Calculated properties

Calculations on HfO2 in space group Pca2₁ (No. 29) (on a (011) polar-phase template at +2% epitaxial strain, each phase in its own minimum-energy orientation) with HSE06 on r2SCAN+rVV10 geometries (remark: not checked against measurements) yield a theoretical band gap of 6.1 eV.

Calculations on CH3OH* dissociation to CH2OH* + H* on CO/Rh(111) with 9.9 CO species/nm² (surface cell area 1.01 nm²) with rev-vdW-DF2 (remark: this method missed its lab check on clean surfaces' barriers; the barrier may be too high, as the path starts above the reactants' lowest state) yield an activation barrier from the adsorbed reactant of 0.93 eV, a reverse activation barrier from the separately adsorbed products of 0.33 eV and an energy of the transition state less that on the clean surface, both relative to the gas of 0.18 eV.

With r2SCAN+rVV10, we obtain for trichloro(cyclopentadienyl)hafnium adsorbed on a full inhibitor layer of bis(dimethylamino)dimethylsilane (bound by SiMe2(NMe2)2 + H* → SiC4H12N* + C2H7N; 2.1 per nm²) on amorphous SiO2 surface bearing 4.1 OH groups per nm² (1.45 nm² supercell) (remark: one patch of a glass that a learned potential made; the slab has a lower form) a shortest distance from the molecule's H to the surface's O of 2.43 Å, a height of the precursor's Hf above the undisturbed layer's top heavy atom of 1.5 Å and a net Bader charge of the adsorbed molecule of -0.01 e.

With transition-state theory on r2SCAN+rVV10, we obtain for the reaction [C5H7O2]* + WCl5 → Cl* + [C5H7O2]WCl4 at a full inhibitor layer of acetylacetone (enol) (bound by Hacac + OH* → C5H7O2* + H2O; 3.6 per nm²) on amorphous Al2O3 surface bearing 7.2 OH groups per nm² (in-plane cell area 1.11 nm², pressure of the gas 10 Pa) (remark: not checked against measurements; from a constrained structure, not a true saddle; one patch of a glass that a learned potential made; the slab has a lower form; the true top may be higher; with estimated vibrations) a log10 of the net rate per site in s⁻¹, ignoring competing reactions (250 °C) of -23.9, a log10 of the net rate per site in s⁻¹, ignoring competing reactions (400 °C) of -18.8 and a log10 of the net rate per site in s⁻¹, ignoring competing reactions (550 °C) of -15.5.